Calculated properties

According to detailed balance with unit sticking on optB88-vdW//rev-vdW-DF2, Al(N(CH3)2)2(acac) adsorbed on Al-terminated NiAl(100) (acac: acetylacetonate) (remark: the same calculation in rev-vdW-DF2 missed its lab check on binding energies) has a log10 of the desorption rate constant in s⁻¹ (200 °C) of -23.4, a log10 of the desorption rate constant in s⁻¹ (300 °C) of -15.5 and a log10 of the desorption rate constant in s⁻¹ (400 °C) of -10.0.
At the detailed balance with unit sticking on r2SCAN+rVV10//rev-vdW-DF2 level, the CH3 adsorbate on the Al/Ru-terminated RuAl(110) facet (remark: the same calculation in rev-vdW-DF2 missed its lab check on binding energies; the slab's lower magnetic state isn't used) shows a log10 of the desorption rate constant in s⁻¹ (200 °C) of -5.8, a log10 of the desorption rate constant in s⁻¹ (300 °C) of -1.9 and a log10 of the desorption rate constant in s⁻¹ (400 °C) of 0.8.
According to detailed balance with unit sticking on optB88-vdW//rev-vdW-DF2, HfBr4 adsorbed on Hf/N-terminated HfN(100) (remark: the same calculation in rev-vdW-DF2 missed its lab check on binding energies) has a log10 of the desorption rate constant in s⁻¹ (200 °C) of -30.5, a log10 of the desorption rate constant in s⁻¹ (300 °C) of -22.1 and a log10 of the desorption rate constant in s⁻¹ (400 °C) of -16.2.
At the detailed balance with unit sticking on optB88-vdW//rev-vdW-DF2 level, SiH3I adsorbed on Co/Si-terminated CoSi2(110) (remark: the same calculation in rev-vdW-DF2 missed its lab check on binding energies) shows a log10 of the desorption rate constant in s⁻¹ (200 °C) of 2.6, a log10 of the desorption rate constant in s⁻¹ (300 °C) of 5.0 and a log10 of the desorption rate constant in s⁻¹ (400 °C) of 6.6.
At the detailed balance with unit sticking on rev-vdW-DF2 level, Al(Me-amd)(C2H5)2 on RhAl(110) terminated by both Al and Rh (Me-amd: N,N'-dimethylacetamidinate) (remark: this method missed its lab check on binding energies) shows a log10 of the desorption rate constant in s⁻¹ (200 °C) of 2.3.
According to detailed balance with unit sticking on optB88-vdW//rev-vdW-DF2, AlCl adsorbed on Al-terminated D023-ZrAl3(110) (remark: the same calculation in rev-vdW-DF2 missed its lab check on binding energies; some starts fell apart, so it may be short-lived) has a log10 of the desorption rate constant in s⁻¹ (200 °C) of -2.5, a log10 of the desorption rate constant in s⁻¹ (300 °C) of 0.6 and a log10 of the desorption rate constant in s⁻¹ (400 °C) of 2.8.
At the detailed balance with unit sticking on rev-vdW-DF2 level, the H2O adsorbate on the Si/Ti-terminated Ti5Si3(0001) facet (remark: this method missed its lab check on binding energies; the program warned about an electronic state) shows a log10 of the desorption rate constant in s⁻¹ (200 °C) of 6.3, a log10 of the desorption rate constant in s⁻¹ (300 °C) of 7.8 and a log10 of the desorption rate constant in s⁻¹ (400 °C) of 8.8.
At the detailed balance with unit sticking on r2SCAN+rVV10//rev-vdW-DF2 level, cyclo[CH2CH2CH2CH2CH2CH2] adsorbed on Ir(100) (remark: the same calculation in rev-vdW-DF2 missed its lab check on binding energies) shows a log10 of the desorption rate constant in s⁻¹ (200 °C) of 5.4, a log10 of the desorption rate constant in s⁻¹ (300 °C) of 7.2 and a log10 of the desorption rate constant in s⁻¹ (400 °C) of 8.3.
At the detailed balance with unit sticking on r2SCAN+rVV10//rev-vdW-DF2 level, Al(C2H5)2I on Al-terminated γ-TiAl(110) (remark: the same calculation in rev-vdW-DF2 missed its lab check on binding energies; some starts fell apart, so it may be short-lived; the slab's lower magnetic state isn't used) shows a log10 of the desorption rate constant in s⁻¹ (200 °C) of 1.3.
At the detailed balance with unit sticking on RPBE//rev-vdW-DF2 level, SiI4 adsorbed on the Si-terminated HfSi(210) surface (b < c < a) (remark: the same calculation in rev-vdW-DF2 missed its lab check on binding energies; an adsorbate has partly split; a pose with a barely broken bond is lower; some starts fell apart, so it may be short-lived) shows a log10 of the desorption rate constant in s⁻¹ (200 °C) of 2.8, a log10 of the desorption rate constant in s⁻¹ (300 °C) of 5.1 and a log10 of the desorption rate constant in s⁻¹ (400 °C) of 6.7.
According to detailed balance with unit sticking on rev-vdW-DF2, CF2O adsorbed on Pt(111) (remark: this method missed its lab check on binding energies) has a log10 of the desorption rate constant in s⁻¹ (200 °C) of 13.2, a log10 of the desorption rate constant in s⁻¹ (300 °C) of 13.4 and a log10 of the desorption rate constant in s⁻¹ (400 °C) of 13.5.
According to detailed balance with unit sticking on rev-vdW-DF2, SiFI3 adsorbed on the (131) surface of C54-phase TiSi2 with mixed Si/Ti termination (lattice parameters a < b < c) (remark: this method missed its lab check on binding energies; an adsorbate has partly split; close to its periodic image, so may depend on the cell's size; some starts fell apart, so it may be short-lived) has a log10 of the desorption rate constant in s⁻¹ (200 °C) of -10.7, a log10 of the desorption rate constant in s⁻¹ (300 °C) of -6.0 and a log10 of the desorption rate constant in s⁻¹ (400 °C) of -2.7.
At the detailed balance with unit sticking on RPBE//rev-vdW-DF2 level, surface-bound HCHO on aluminum-terminated Ni2Al3(10-11) (remark: the same calculation in rev-vdW-DF2 missed its lab check on binding energies) shows a log10 of the desorption rate constant in s⁻¹ (200 °C) of -3.2, a log10 of the desorption rate constant in s⁻¹ (300 °C) of 0.3 and a log10 of the desorption rate constant in s⁻¹ (400 °C) of 2.8.
According to detailed balance with unit sticking on rev-vdW-DF2, Ru(dmpd)2 adsorbed on Ru(0001) (dmpd: 2,4-dimethylpentadienyl) (remark: this method missed its lab check on binding energies) has a log10 of the desorption rate constant in s⁻¹ (200 °C) of 1.4, a log10 of the desorption rate constant in s⁻¹ (300 °C) of 4.2 and a log10 of the desorption rate constant in s⁻¹ (400 °C) of 6.2.
At the detailed balance with unit sticking on r2SCAN+rVV10//rev-vdW-DF2 level, CH3C(O)CHCCH2 adsorbed on Al/Cu-terminated η2-CuAl(001) (axes b < c < a) (remark: the same calculation in rev-vdW-DF2 missed its lab check on binding energies) shows a log10 of the desorption rate constant in s⁻¹ (200 °C) of -16.7, a log10 of the desorption rate constant in s⁻¹ (300 °C) of -10.4 and a log10 of the desorption rate constant in s⁻¹ (400 °C) of -6.1.
According to detailed balance with unit sticking on optB88-vdW//rev-vdW-DF2, SiF2I2 on the Ni/Si-terminated NiSi(010) surface (b < a < c setting) (remark: the same calculation in rev-vdW-DF2 missed its lab check on binding energies) has a log10 of the desorption rate constant in s⁻¹ (200 °C) of 10.3, a log10 of the desorption rate constant in s⁻¹ (300 °C) of 11.3 and a log10 of the desorption rate constant in s⁻¹ (400 °C) of 12.0.